Computed values

compound  case  method  remark  rising-edge energy at 0.25 Mb in the O K-edge absorption spectrum [eV]  center of gravity of the O K-edge absorption from 528 to 548 eV [eV]  X-ray absorption peak energy E$_p$ (O K edge, 1st of 3 peaks) [eV]  O K-edge NEXAFS peak energy (2nd peak out of 3) [eV]  energy of the 3rd of 3 absorption maxima at the oxygen K edge [eV]
InGaZnO$_4$ with an amorphous structure  O atom (of a hydroxyl; neighbours Ga at 1.89 Å (which has 4 O), Zn at 2.01 Å (5 O); H at 0.971 Å; 0.97 Å from the defect) at interstitial H (charge +1; as a hydroxyl; nearest metals Zn at 2.2 Å, Ga at 2.4 Å, In at 2.7 Å, Ga at 2.8 Å and In at 2.9 Å), smeared by 1 eV, energy axis anchored to the peak position measured for ZnO  r2SCAN with a full core hole  such values missed their lab check; a learned potential made the glass  533.55  539.40  536.6  538.7  543.8